formula  symmetry  method  remark  ΔE_mix vs. Fm-3m Cu and Fm-3m Fe [meV per atom]
FeCu  P4/mmm  vdW-DF-cx  doubtful: the cell and its end members may not have kept one structure  140.8